rVV10 gives a sheet of Sn2S3Se (remark: doubtful) an E_vac − E_VBM of 6.6 eV.